{"compound": "oxygen at the Σ7 (111) twist boundary in face-centered cubic copper", "system": "one impurity atom per 1.16 nm²", "method": "RPBE", "remark": "the same calculation in r2SCAN missed its lab check", "segregation energy from an interstitial site in bulk Cu (negative if bound) (most stable site) [eV]": -0.67}